DFT results

| Crystal | Symmetry | Case | Functional | Remark | Result |
|---|---|---|---|---|---|
| HfS2 (P-3m1) with 11.1% Re substitution for Hf (1.7×10²¹ cm⁻³) | - | periodically doped bulk layered solid, neutral dopants, cell held at the pristine r2SCAN+rVV10 size and shape, no spin-orbit interaction | HSE06 on r²SCAN+rVV10 geometries | not checked against measurements | ΔE on doping (lowest sublevel of the split CB edge, majority spin) -2.451 eV; lowest majority-spin CBM sublevel spectral weight 16 %; 2nd-lowest majority-spin CBM sublevel shift (doped minus undoped) 0.210 eV; majority-spin spectral weight of the second-lowest level of the split bottom of the conduction band 76 % |
| amorphous In-Ga oxide (In:Ga = 1:2) | - | O atom (neighbours Ga at 1.96 Å (which has 5 O), Ga at 2.02 Å (5 O), In at 2.14 Å (5 O), Ga at 2.24 Å (6 O)), defect-free, quenched sample 1, 1 eV broadening, energy scale calibrated to ZnO's measured peak | r²SCAN with a full core hole | such values missed their lab check; a learned potential made the glass | O K-edge absorption onset at a cross section of 0.25 Mb 532.43 eV; O K-edge absorption centroid position in the 528–548 eV window 538.50 eV; O K-edge XAS peak position (1st of 3 peaks) 534.1 eV; energy position of oxygen K-edge XANES peak 2 of 3 539.0 eV; O K-edge XAS peak energy E_peak (3rd of 3) 544.0 eV |
| gallium arsenide (GaAs) | - | Ga-on-As antisite paired with N substituting for As, charge 0, spin 1, about Cs symmetry, nucleus: As with 4 Ga at 2.45 to 2.47 Å, 4.02 Å from the atom with the most spin, mean of 2 alike, the lower in isotropic coupling's size of 2 such | PBEsol on HSE06 geometries | the ground state is unsure; the isotropic part lacks core polarization; in a test radical the isotropic part was over 25% off the all-electron value | Fermi contact hyperfine constant of ⁷⁵As 20.2 MHz; b(⁷⁵As) (anisotropic hf term, A∥ = a + 2b) 7.38 MHz |
| platinum dialuminide (PtAl2) | Fm-3m | freestanding 0.56-nm-diameter nanowire oriented along the [110] direction, modeled as a periodic Al4Pt2 cell of 6 atoms | r²SCAN | - | N_broken/N_bulk for bonds no longer than 3.07 Å in the ideal cut 46 %; fraction of atoms with CN < CN_bulk in the ideal bulk-truncated structure 100 % |